| compound | space group | case | method | result |
|---|---|---|---|---|
| ruthenium silver gold oxide RuAgAuO₅ | Imm2, #44 | - | rev-vdW-DF2 | theoretical E_gap 0.25 eV |
| Ca-Ag-Sn compound CaAg₂Sn | Pmmn, #59 | (001) surface, 10.6 Å film | r2SCAN | specific surface energy 0.68 J/m² |